Simulation summary

When rock-salt CsCl in Fm-3m is calculated with LDA, the bulk modulus is 20 GPa. When CsCl (CsCl structure, Pm-3m) is measured, the bulk modulus is 18.27 GPa (298 K, from single-crystal elastic constants).
When tetragonal TaTiC2 in P4/mmm, No. 123 is calculated with PBEsol, the bulk modulus is 308 GPa.
When TiNbN2 in P-6m2 is calculated with MACE-MPA-0 (machine-learned potential), the bulk modulus is 326 GPa.
When B2 TiRe is calculated with LDA, the bulk modulus is 261 GPa.